First-principles data

According to r²SCAN, CoFeO(PO4) (C2/c) has a calculated density of 4.28 g cm⁻³, a decomposition energy (negative if stable) of 9 meV/atom and an E_coh per atom of 5.29 eV per atom.
At the GGA-PBE level, YFe3Ir2 (P6/mmm) shows a net magnetic moment μ of 0.00 μ_B/atom.
At the r²SCAN+rVV10 level, IrP2 (P2_1/c) shows a calculated density of 9.27 g cm⁻³, a decomposition energy (negative if stable) of -144 meV/atom and an E_coh per atom of 5.72 eV per atom. In experiments on it, the density is 9.32 g/cm³ (300 K).
At the r²SCAN level, La2Co2GaSi (P4mm) shows a calculated density of 6.58 g cm⁻³, a decomposition energy (negative if stable) of 36 meV/atom, an E_coh per atom of 4.65 eV per atom and a DOS(EF) of 0.65 per eV per atom.